DFT results

Task: estimate the DD-r²SCAN result for Mo on Sn's site in rutile SnO2 (P42/mnm) (in its lowest form at each charge) (remark: the supercell may bias an open shell's anisotropy; not checked against measurements).
Answer: lowest principal value of the elastic dipole tensor for q = +1, E_F = E_VBM (positive = expansive) -7.6 eV, second-largest principal value of the elastic dipole tensor P_ij at q = +1 with the Fermi level at the valence band edge (positive sign for expansion) -4.8 eV and largest principal elastic dipole component, q = +1, Fermi level referenced to and set at the VBM (positive sign for lattice dilation) -3.8 eV

Task: estimate the DD-r²SCAN result for Sc on Al's site next to Ti on Al's site in wurtzite AlN (P63mc) (in its lowest form at each charge) (remark: not checked against measurements).
Answer: lowest principal value of the elastic dipole tensor for q = -1, E_F = E_VBM (positive = expansive) 3.6 eV, second-largest principal value of the elastic dipole tensor P_ij at q = -1 with the Fermi level at the valence band edge (positive sign for expansion) 28.0 eV and largest principal elastic dipole component, q = -1, Fermi level referenced to and set at the VBM (positive sign for lattice dilation) 28.7 eV

Q: What does r2SCAN give for the Y-Sr pair (Y(Hf)–Sr(Hf)) in hafnium zirconium oxide HfZrO₄ (Pc, No. 7) (ordered alloy, lowest-energy configuration for each charge state) (remark: the pair may not be bound; not checked against measurements)?
A: The lowest principal value of the elastic dipole tensor for q = -3, E_F = E_VBM (positive = expansive) is 22.2 eV, the second-largest principal value of the elastic dipole tensor P_ij at q = -3 with the Fermi level at the valence band edge (positive sign for expansion) is 37.2 eV and the largest principal elastic dipole component, q = -3, Fermi level referenced to and set at the VBM (positive sign for lattice dilation) is 39.3 eV.

Q: What does HSEsol give for the H-Ca pair (Hᵢ–Ca(Ga)) in β-Ga₂O₃ (C2/m, No. 12) (energetically preferred configuration in each charge state) (remark: not checked against measurements)?
A: The lowest principal elastic dipole moment at charge 0 (positive sign: defect expands the lattice) is 9.6 eV, the P_2 (q = 0), elastic dipole tensor eigenvalue with P_1 ≤ P_2 ≤ P_3 (positive for expansion) is 17.0 eV and the P_1 in the 0 charge state (elastic dipole principal values ordered P_1 ≥ P_2 ≥ P_3, positive for dilatation of the crystal) is 17.4 eV.

Q: What does HSE06 give for an Au interstitial defect (Auᵢ) in Si₂N₂O (Cmc2₁, No. 36) (in the lowest-energy configuration along its migration path) (remark: a rival form or path lies close; not checked against measurements)?
A: The lowest principal value of the elastic dipole tensor for q = -1, E_F = E_VBM (positive = expansive) is 7.4 eV, the second-largest principal value of the elastic dipole tensor P_ij at q = -1 with the Fermi level at the valence band edge (positive sign for expansion) is 11.8 eV and the largest principal elastic dipole component, q = -1, Fermi level referenced to and set at the VBM (positive sign for lattice dilation) is 18.8 eV.

Q: What does PBEsol give for interstitial Au in anatase TiO2 (I41/amd) (in the lowest form on its migration path) (remark: not checked against measurements)?
A: The lowest principal value of the elastic dipole tensor for q = +3, E_F = E_VBM (positive = expansive) is 15.0 eV, the second-largest principal value of the elastic dipole tensor P_ij at q = +3 with the Fermi level at the valence band edge (positive sign for expansion) is 21.3 eV and the largest principal elastic dipole component, q = +3, Fermi level referenced to and set at the VBM (positive sign for lattice dilation) is 21.3 eV.

Q: What does r2SCAN give for the F-Nb pair (Fᵢ–Nb(Hf)) in monoclinic HfO₂ (energetically preferred configuration in each charge state) (remark: the supercell may bias an open shell's anisotropy; not checked against measurements)?
A: The lowest principal value of the elastic dipole tensor for q = -1, E_F = E_VBM (positive = expansive) is -0.4 eV, the second-largest principal value of the elastic dipole tensor P_ij at q = -1 with the Fermi level at the valence band edge (positive sign for expansion) is 2.1 eV and the largest principal elastic dipole component, q = -1, Fermi level referenced to and set at the VBM (positive sign for lattice dilation) is 5.5 eV.

Q: What does HSE06 give for the Mo-Ga pair (Mo(In)–Ga(In)) in bixbyite In₂O₃ (Ia3̄, No. 206) (energetically preferred configuration in each charge state) (remark: not checked against measurements)?
A: The lowest principal value of the elastic dipole tensor for q = +3, E_F = E_VBM (positive = expansive) is -9.2 eV, the second-largest principal value of the elastic dipole tensor P_ij at q = +3 with the Fermi level at the valence band edge (positive sign for expansion) is -6.0 eV and the largest principal elastic dipole component, q = +3, Fermi level referenced to and set at the VBM (positive sign for lattice dilation) is -3.2 eV.

Q: What does DD-r²SCAN give for the Li-Ga pair (Li(Mg)–Ga(Mg)) in periclase (MgO) (energetically preferred configuration in each charge state) (remark: the pair may not be bound; not checked against measurements)?
A: The lowest principal value of the elastic dipole tensor for q = -2, E_F = E_VBM (positive = expansive) is 17.3 eV, the second-largest principal value of the elastic dipole tensor P_ij at q = -2 with the Fermi level at the valence band edge (positive sign for expansion) is 18.4 eV and the largest principal elastic dipole component, q = -2, Fermi level referenced to and set at the VBM (positive sign for lattice dilation) is 18.9 eV.

Q: What does HSE06 give for the K-Ga pair (Kᵢ–Ga(Si)) in α-quartz SiO₂ (P3₂21, No. 154) (energetically preferred configuration in each charge state) (remark: the supercell may bias an open shell's anisotropy; depends on the cell's size; not checked against measurements)?
A: The lowest principal value of the elastic dipole tensor for q = +1, E_F = E_VBM (positive = expansive) is -0.6 eV, the second-largest principal value of the elastic dipole tensor P_ij at q = +1 with the Fermi level at the valence band edge (positive sign for expansion) is 8.8 eV and the largest principal elastic dipole component, q = +1, Fermi level referenced to and set at the VBM (positive sign for lattice dilation) is 15.4 eV.

Task: estimate the HSE06 result for the Na-Na pair (Na(Zn)–Na(Zn)) in wurtzite ZnO (P6₃mc, No. 186) (energetically preferred configuration in each charge state) (remark: not checked against measurements).
Answer: lowest principal value of the elastic dipole tensor for q = -1, E_F = E_VBM (positive = expansive) 9.0 eV, second-largest principal value of the elastic dipole tensor P_ij at q = -1 with the Fermi level at the valence band edge (positive sign for expansion) 11.7 eV and largest principal elastic dipole component, q = -1, Fermi level referenced to and set at the VBM (positive sign for lattice dilation) 12.1 eV

Q: What does DD-r²SCAN give for the N-F pair (N(O)–F(O)) in hafnon (HfSiO₄) (energetically preferred configuration in each charge state) (remark: the pair may not be bound; not checked against measurements)?
A: The lowest principal value of the elastic dipole tensor for q = +2, E_F = E_VBM (positive = expansive) is -1.5 eV, the second-largest principal value of the elastic dipole tensor P_ij at q = +2 with the Fermi level at the valence band edge (positive sign for expansion) is 5.9 eV and the largest principal elastic dipole component, q = +2, Fermi level referenced to and set at the VBM (positive sign for lattice dilation) is 12.8 eV.